Co on the Si site at the (131) twin boundary in C54 TiSi2, Si-site substitution at a distance of 1.8 Å from the boundary plane, 0.73 nm² per solute atom, lattice parameters ordered a < b < c; r²SCAN (remark: not checked against measurements); segregation energy from a substitutional site in bulk TiSi2 (negative if bound) -0.49 eV